First-principles data

Crystal; Functional; Remark; Magnetic moment per atom [Bohr magnetons per atom]; expt.
tetragonal bismuth iron oxide; PBEsol; not the ground state; 0.9; BiFeO3 (perovskite): saturation moment per atom 0.01 μB (in a saturating field, 5 K, weak ferromagnetism of canted antiferromagnet, epitaxial film, SQUID magnetometry)